{"compound": "ZrTeS4", "space_group": "P2/m, no. 10", "system": "freestanding sheet, N = 2 layers", "method": "HISS+SOC", "remark": "doubtful: the k-points may have missed a band edge, or a crossing of bands", "conduction band minimum below the vacuum level [eV]": 4.7}
{"compound": "Ni-Hf-Ti compound Ni9HfTi8", "space_group": "P31m, no. 157", "method": "r2SCAN", "cell volume per atom [A^3/atom]": 14}
{"compound": "Ni-Pt compound NiPt", "system": "film, in (001) orientation,, approximately 8 Å thick, with Co on the outermost Ni sites", "method": "HSE06", "total magnetic moment per atom [μB per atom]": 1.0}
{"compound": "Sn3GeSi2", "space_group": "Cm, no. 8", "system": "Pb substituting for Sn (site 2 of 6), on 1 of 18 sublattice sites", "method": "LDA", "remark": "doubtful: it includes the strain energy of another functional's geometry", "substitution energy [eV]": 0.4}